We ran HSE06 on r2SCAN+rVV10 geometries on wurtzite AlN with 16.7% Y on the cation sublattice ((0001) film, ε_xx = ε_yy = -3%, single SQS cell (Al40Y8N48)) (remark: this method missed its lab check) and found that its calculated energy band gap (counting any defect levels) is 4.70 eV. When Pca2_1 ZrO2:(La,Y) with 3.12% La and 3.12% Y on the cation sublattice and 1.56% charge-compensating V_O on the O sublattice (fully relaxed, single Zr30LaYO63 SQS) is calculated with HSE06 on r2SCAN+rVV10 geometries (remark: not checked against measurements), the calculated energy band gap (counting any defect levels) is 4.86 eV. We ran HSE06 on r2SCAN+rVV10 geometries on monoclinic Hf0.5Zr0.5O2, space group P21/c, doped with lanthanum (12.5% of cation sites) and containing 3.12% compensating oxygen vacancies (0% biaxial strain relative to the polar phase's (001) plane, lowest-energy orientation for this phase, one Hf14Zr14La4O62 SQS cell) (remark: not checked against measurements) and found that its calculated energy band gap (counting any defect levels) is 5.18 eV. When Sn-doped m-Hf0.5Zr0.5O2 (space group P21/c), 6.25 cat.% Sn, with uncompensated O vacancies at 3.12% of O sites (fully relaxed, single Hf15Zr15Sn2O62 SQS) is calculated with DFT (LDA) (remark: not checked against measurements), the calculated energy band gap (counting any defect levels) is 2.64 eV. We ran DFT-r2SCAN on the antipolar Pbca phase of HfO2 with 12.5% C substitution on the cation sublattice (fully relaxed, single Hf28C4O64 SQS) (remark: not checked against measurements) and found that its calculated energy band gap (counting any defect levels) is 3.98 eV. We ran HSE06 on r2SCAN+rVV10 geometries on HfO2 (polar orthorhombic, No. 29) doped with La on 12.5% of cation sites and F on 6.25% of anion sites (no applied stress, one quasirandom Hf28La4O60F4 supercell, lowest-energy route found for polarity inversion of 32 f.u., path unconstrained) and found that its calculated energy band gap (at the transition state) is 5.97 eV. We ran r2SCAN+rVV10 on wurtzite Al0.75Sc0.25N with La on 8.33% of the cation sites ((0001) film at 0% biaxial strain, one quasi-random Al32Sc12La4N48 cell) (remark: the same calculation in HSE06 missed its lab check) and found that its calculated energy band gap (counting any defect levels) is 2.94 eV. We ran HSE06 on r2SCAN+rVV10 geometries on tetragonal (P42/nmc) ZrO2 with Ge on 6.25% of the cation sites (stress-free, one quasi-random Zr30Ge2O64 cell) (remark: not checked against measurements) and found that its calculated energy band gap (counting any defect levels) is 5.78 eV. When AgNbO3 (structure type: defect pyrochlore) (sp. gr. P1, zero external stress) is calculated with HSE06 on r2SCAN+rVV10 geometries (remark: not checked against measurements; functionals give different forms of the defect-pyrochlore cell; the defect-pyrochlore cell's phonons weren't tested), the calculated energy band gap is 2.60 eV. We ran DFT-HSE06 on Pca2_1 Hf0.5Zr0.5O2:(La,Sc) with 3.12% La and 3.12% Sc on the cation sublattice and 1.56% charge-compensating V_O on the O sublattice (fully relaxed, single Hf15Zr15LaScO63 SQS) (remark: not checked against measurements) and found that its calculated energy band gap (counting any defect levels) is 4.99 eV. We ran DFT (LDA) on GaN, layered hexagonal, buckling suppressed by constraint, Sc dopant on 41.7% of cation sites (-3% biaxial strain relative to the wurtzite phase's (0001) plane, one Ga28Sc20N48 SQS cell) (remark: the same calculation in HSE06 missed its lab check) and found that its calculated energy band gap (counting any defect levels) is 2.16 eV. When B-doped rocksalt AlN with 8.33% of the cation sites substituted (fully relaxed, single Al44B4N48 SQS) is calculated with r2SCAN+rVV10 (remark: the same calculation in HSE06 missed its lab check), the calculated energy band gap (counting any defect levels) is 3.96 eV. When wurtzite-structure Al0.67Sc0.33N containing 8.33 at.% zinc and 8.33 at.% titanium relative to total cations (fully relaxed, single Al24Sc16Ti4Zn4N48 SQS) is calculated with DFT-PBEsol (remark: the same calculation in HSE06 missed its lab check), the calculated energy band gap (counting any defect levels) is 1.75 eV. When monoclinic P21/c Hf0.5Zr0.5O2 co-doped with Ga (12.5%) and Ta (12.5%) on the cation sublattice (fully relaxed, single Hf12Zr12Ga4Ta4O64 SQS) is calculated with HSE06 on r2SCAN+rVV10 geometries (remark: not checked against measurements), the calculated energy band gap (counting any defect levels) is 4.92 eV. We ran DFT (LDA) on tetragonal (P42/nmc) Hf0.5Zr0.5O2 with N on 9.38% of the anion sites and compensating vacancies on 4.69% of the O sites (stress-free, one quasi-random Hf16Zr16O55N6 cell) (remark: not checked against measurements) and found that its calculated energy band gap (counting any defect levels) is 3.45 eV. We ran DD-PBE0 on r2SCAN+rVV10 geometries on a rutile TiO2 supercell (8 formula units) with 1 Si substituting for Ti ((110) thin film commensurately strained to IrO2, film space group Cm) (remark: not checked against measurements; for one orientation of the dopants) and found that its calculated energy band gap is 3.43 eV. When wurtzite ZnO with 25% Be on the cation sublattice ((0001) film, ε_xx = ε_yy = +1%, single SQS cell (Zn36Be12O48)) is calculated with HSE06 on r2SCAN+rVV10 geometries (remark: this method missed its lab check), the calculated energy band gap (counting any defect levels) is 3.41 eV. We ran r2SCAN+rVV10//rev-vdW-DF2 on zinc tetraphosphide (ZnP4) [P4_12_12] (remark: on a k-mesh that can miss the band edges) and found that its calculated energy band gap is 1.06 eV. We ran HSE06 on r2SCAN+rVV10 geometries on rutile TiO2 (P21/c film, (101) orientation, in-plane lattice interpolated 25% from unstrained toward IrO2) (remark: not checked against measurements) and found that its calculated energy band gap is 3.41 eV. When wurtzite Al0.67Sc0.33N with Ga on 8.33% of the cation sites ((0001) film at -3% biaxial strain, one quasi-random Al28Sc16Ga4N48 cell) is calculated with HSE06 on r2SCAN+rVV10 geometries (remark: this method missed its lab check), the calculated energy band gap (counting any defect levels) is 4.82 eV. When tetragonal (P42/nmc) ZrO2 with Gd on 12.5% of the cation sites, Si on 6.25% of the cation sites and compensating vacancies on 3.12% of the O sites (stress-free, one quasi-random Zr26Gd4Si2O62 cell) is calculated with HSE06 on r2SCAN+rVV10 geometries (remark: not checked against measurements; the tetragonal cell is distorted, and is tetragonal only on average; 4f levels left out), the calculated energy band gap (counting any defect levels) is 5.34 eV. We ran DFT-PBEsol on wurtzite AlN with Zn on 25% of the cation sites and Ti on 25% of the cation sites (stress-free, one quasi-random Al24Zn12Ti12N48 cell) (remark: the same calculation in HSE06 missed its lab check) and found that its calculated energy band gap (counting any defect levels) is 1.18 eV. When polar orthorhombic (Pca21) HfO2 with Si on 6.25% of the cation sites ((001) film at 0% biaxial strain, one quasi-random Hf30Si2O64 cell, uniform polarization reversal with the polar and spacer layers swapping roles) is calculated with HSE06 on r2SCAN+rVV10 geometries, the calculated energy band gap (at the transition state) is 6.23 eV. When monoclinic (P21/c) ZrO2 with Mo on 12.5% of the cation sites and compensating vacancies on 6.25% of the cation sites (stress-free, one quasi-random Zr26Mo4O64 cell) is calculated with HSE06 on r2SCAN+rVV10 geometries (remark: not checked against measurements), the calculated energy band gap (counting any defect levels) is 3.13 eV.